DFT results

Task: estimate the HSE06 hybrid DFT result for Zr4NiZn3(110) surface (P4/mmm, tetragonal) (9.2-Å-thick slab) (remark: doubtful: it includes the strain energy of another functional's geometry).
Answer: specific surface energy 1.73 J/m2

Q: What does r2SCAN meta-GGA give for Ga3NAsSb(010) surface (Cm, monoclinic) (5.7-Å-thick slab)?
A: The specific surface energy is 0.56 J/m2.

Q: What does HISS give for CaCu2In(001) surface (Pmma, orthorhombic) (14.3-Å-thick slab) (remark: doubtful: it includes the strain energy of another functional's geometry)?
A: The specific surface energy is 0.70 J/m2.

Task: estimate the HSEsol result for Rb2ReCl6(111) surface (Fm-3m, cubic) (11.5-Å-thick slab) (remark: not the ground state; doubtful: it includes the strain energy of another functional's geometry).
Answer: specific surface energy 0.07 J/m2

Task: estimate the WC result for InGa2AsSb2(100) surface (Imm2, orthorhombic) (8.6-Å-thick slab) (remark: doubtful: it includes the strain energy of another functional's geometry).
Answer: specific surface energy 0.52 J/m2

Task: estimate the DFT (PBEsol) result for MgCdZn2Se4(010) surface (Cm, monoclinic) (6.2-Å-thick slab).
Answer: specific surface energy 0.43 J/m2

Q: What does MACE-MPA-0 (machine-learned potential) give for the (0001) surface plane of neptunium(III) chloride (NpCl3) (P63/m, hexagonal) (8.4-Å-thick slab)?
A: The specific surface energy is 0.01 J/m2.

Task: estimate the DFT (PBEsol) result for Cs2GeCl5Br(100) surface (I4mm, tetragonal) (7.3-Å-thick slab).
Answer: specific surface energy 0.10 J/m2

Task: estimate the rMS-RPBEl result for BaCaSi(010) surface (Pnma, orthorhombic) (5.0-Å-thick slab) (remark: doubtful: it includes the strain energy of another functional's geometry).
Answer: specific surface energy 0.40 J/m2

Task: estimate the DFT-LDA result for the (111) surface of Mg6In2N (Fm-3m) (10.2 Å film) (remark: doubtful: it includes the strain energy of another functional's geometry).
Answer: specific surface energy 0.69 J/m2

Q: What does r2SCAN meta-GGA give for LaRu2GeN(100) surface (Cmcm, orthorhombic) (7.9-Å-thick slab)?
A: The specific surface energy is 1.77 J/m2.

Task: estimate the HSE06 hybrid DFT result for Ru4Rh3Ni(11-20) surface (P-6m2, hexagonal) (4.0-Å-thick slab) (remark: doubtful: it includes the strain energy of another functional's geometry).
Answer: specific surface energy 2.54 J/m2